Simulation summary

Crystal; Space group; System; Functional; Remark; Average v_F [10⁵ m/s]
tetragonal SiPd2; I4/mmm; strained +3.38% in shear between [100] and [001]; SCAN+rVV10; doubtful; 8.373